Simulation summary

| crystal | space group | system | theory | result |
|---|---|---|---|---|
| gamma-Zn3(PO4)2 | - | temperature: 300 | r2SCAN | r2SCAN Boltzmann-transport lattice thermal conductivity κ_l along the best-conducting direction at 300 K 1.74 W/(m·K); isotropic average of the lattice thermal conductivity tensor at 300 K without isotopic disorder (phonon Boltzmann equation, r2SCAN meta-GGA) 1.38 W/(m·K); four-phonon scattering rate of heat-carrying phonons normalized to their total rate at 300 K (Boltzmann equation, r2SCAN functional) 22.0 %; mean free path above which phonons carry half of the heat at 300 K (Boltzmann transport, r²SCAN) 5.8 nm; lattice thermal conductivity along the a axis at 300 K from the Boltzmann transport equation with r2SCAN 1.44 W/(m·K); κ_ph(300 K) parallel to b from the Peierls–Boltzmann equation at the r²SCAN level 0.99 W/(m·K) |
| AgAsS2 | R-3 | temperature: 300 | r2SCAN+rVV10 | lattice thermal conductivity along the c axis at 300 K (BTE, r2SCAN) 0.58 W/(m·K) |